Simulation summary

DFT-HSE06 gives HfO2 on Si(001) with a SiO2 interlayer (interface 2, the first interface of SiO2 with HfO2) (remark: one small model of the interface; this method missed its lab check) a valence band maximum of amorphous SiO2 relative to that of amorphous HfO2 of -0.31 eV and a conduction band offset (CBO) of amorphous HfO2 relative to amorphous SiO2, positive if the HfO2 CBM is higher of -1.61 eV.
rev-vdW-DF2 on r²SCAN+rVV10 geometries gives the reaction Si-C + H2 → Si-H + H-C of one molecule with one Si-C bond in hydrogen-free silicon oxycarbide glass with 9 atomic percent carbon (simulated as Si42C10O64) (at a representative 1.92 Å Si–C bond, with the attacked Si coordinated by 2 O and 2 C, and the leaving C by 4 Si at 100°, 110° and 113° to that bond) (remark: the same calculation in r2SCAN+rVV10 missed its lab check on reaction energies; the glass is a bond-switching model) a net reaction energy E_rxn (reference: molecule in vacuum and empty glass matrix, negative values favorable) of 1.24 eV.
ωB97M-V/SMD//B3LYP-D4 gives the second transition state in the aqueous cleavage of the In-O bond of In(OH)2(H2O)-OZn(OH)(H2O)2 (a cluster model of an oxide of In, Ga, Zn or Sn, such as IGZO or ITO) by HF2⁻ (3 further explicit waters, etchant at 1 mol/L, a path on which the metal first binds the new group; at this point: In-F forms) a Wiberg bond index of the In–O bond to the leaving group of 0.40, an IAO atomic charge at the In centre of 1.57 e, a charge of the departing O atom in the intrinsic atomic orbital basis of -1.02 e and a forming-bond In–F Wiberg index of 0.07.
DFT-r2SCAN gives a Zn atom (bonded to 5 O at 1.97 to 2.22 Å) in a-In–Ga–Zn–O with cation ratio In:Ga:Zn = 2:1:2 (defect-free, melt-quenched sample 3) (remark: such values missed their lab check; a learned potential made the glass; the sign means little, as η is near 1) a ⁶⁷Zn quadrupole coupling C_Q (eQV_zz/h) of -20.3 MHz and an asymmetry parameter η of the electric field gradient tensor of 0.96.
LAK ΔSCF on r²SCAN geometries gives an O atom (of a hydroxyl; neighbours Ga at 1.87 Å (which has 5 O), In at 2.09 Å (6 O); H at 0.995 Å; 1.0 Å from the defect) at an O vacancy holding two H (charge +2; as one H on metal and a hydroxyl; the missing O was bonded to 2 In, 1 Ga and 1 Zn; nearest metals In at 2.0 Å, Zn at 2.1 Å, Ga at 2.3 Å, In at 2.8 Å and Zn at 3.2 Å) in amorphous InGaZnO4 (remark: a learned potential made the glass; without the cell's charged background, about 0.2 eV higher per unit of positive charge) an O 1s core-level binding energy shift relative to the O average in the defect-free film of 1.69 eV.
LAK on r²SCAN geometries gives an O atom (bonded to 2 Ga and 2 Zn; 3.60 Å from the defect) at an O vacancy (charge 0; the missing O was bonded to 1 In and 3 Ga; nearest metals Ga at 1.4 Å, Ga at 1.5 Å, Ga at 2.4 Å, In at 2.4 Å and Ga at 3.2 Å) in a-In–Ga–Zn–O with cation ratio In:Ga:Zn = 1:3:2 (remark: such values missed their lab check; a learned potential made the glass) a C_Q(¹⁷O) of 3.84 MHz.
r²SCAN+rVV10 gives wurtzite AlN with hafnium substituted on 6.25% of cation sites and a compensating cation-vacancy concentration of 2.08% of cation sites ((0001) film, in-plane biaxial strain +2%, a single quasi-random Al44Hf3N48 configuration) an ECN of Al of 4.0, a mean bond length of aluminum atoms of 1.910 angstrom, an ECN of Hf of 4.2, a mean bond length of hafnium atoms of 2.063 angstrom, an ECN of N of 3.9 and a mean bond length of nitrogen atoms of 1.916 angstrom.
r²SCAN+rVV10 predicts that the etch step (*O)3SiF + HF(g) + H2O(g) → (*O)2SiF2 + *OH + H2O(g) (HF breaking the Si-O back bond, with H2O as the proton's relay) on hydroxylated α-cristobalite SiO2(101) with 4.9 single silanols per nm² (simulation cell with a 1.63 nm² cross-section parallel to the surface) (remark: this method missed its lab check on barriers; a better way to the gas may need less; a lower path may exist) has an overall activation energy with desorption included, taken as the largest climb from any state to a later one of 1.41 eV.
optB88-vdW//rev-vdW-DF2 predicts that N/θ-CuAl2(001) adlayer system with atomic N on the Al termination (1.46 nm² of surface per periodic cell) (remark: not checked against measurements) has a ΔEf per adsorbate at 0.7 nm^-2 vs. N2(g), mean of -1.63 eV.
RPBE on r²SCAN+rVV10 geometries gives Ca (single atom) / free-standing pristine 1L GaSe (remark: the same calculation in r2SCAN+rVV10 missed its lab check) a binding energy at the most stable site, relative to the free atom (positive = bound) of 1.03 eV and an ETS (through-sheet penetration, free atom = 0) of 0.78 eV.
r²SCAN with half a core hole predicts that an O atom (neighbours In at 2.09 Å (which has 5 O), In at 2.16 Å (6 O), In at 2.19 Å (6 O), In at 2.38 Å (5 O)) in a-In–Ga–Zn–O with cation ratio In:Ga:Zn = 10:1:1 (quenched sample no. 4, free of defects, convolved with a 1 eV broadening function, energies calibrated on the observed peak of ZnO) (remark: such values missed their lab check; a learned potential made the glass) has an O K-edge absorption threshold (taken at a cross-section of 0.25 Mb) of 531.75 eV, an O K-edge XAS centroid (528–548 eV) of 538.16 eV, a X-ray absorption peak energy Ep (O K edge, 1st of 2 peaks) of 533.9 eV and a position of the 2nd of 2 oxygen K-edge absorption peaks of 538.6 eV.
transition-state theory on optB88-vdW//r²SCAN+rVV10 gives the reaction Ge-H* + HfCl4 → Ge-HfCl3* + HCl on dimerized (100) face of Si0.5Ge0.5 (2×1 reconstruction, every dimer atom singly H-terminated) (1.22 nm² supercell, gas pressure 10 Pa) (remark: r2SCAN+rVV10 missed its lab check on sticking probabilities; one random arrangement of the alloy; with estimated vibrations) a base-10 logarithm of the unimolecular rate constant from the adsorbed state in s⁻¹ at 250 °C of -0.4.